First-principles data

Q: What does DFT (PBEsol) give for oxygen-site nitrogen (NO) (site 3 of 3) in BST 50/50 (space group No. 38) (8.33% N)?
A: The net spin moment of the cell is 1 μB and the largest spin moment on one atom is 0.438 μB.